crystal & space group & case & theory & result \\
\hline
BaGa4Sb2O12 & I4/m & - & r2SCAN & electronic permittivity 3.68; ionic permittivity 9.93; refractive index 1.92; birefringence 0.058; reflectance below the gap 0.099; electronic polarisability 25.8 Å³ per formula unit \\
CdSb2O6 & P-31m & p-type transport & r2SCAN+SOC & Seebeck coefficient at 900 K (doping 1e+18 per cm³) 915 μV/K; Seebeck coefficient at 900 K (doping 1e+19 per cm³) 716 μV/K; Seebeck coefficient at 900 K (doping 1e+20 per cm³) 518 μV/K; Seebeck coefficient at 900 K (doping 1e+21 per cm³) 321 μV/K \\